| crystal | case | method | remark | r_min(O–Mo) measured from the solute [Å] | r_min(O–N) measured from the solute [Å] | net atomic charge of the O solute (Bader) [e] | volume of the Voronoi polyhedron around the O solute [Å³] |
|---|---|---|---|---|---|---|---|
| interfacial O in the Mo(110)/N-TiN(111) coincidence interface (N-terminated TiN) | minimum-energy site, areal solute density 1/0.98 nm⁻², commensurate 14:13 surface cells, θ = 0.8°, ε(TiN) = 0.2%, -2.7% | DFT-r2SCAN | an idealized interface, with no sites tried inside the TiN | 2.04 | 2.72 | -1.26 | 10.0 |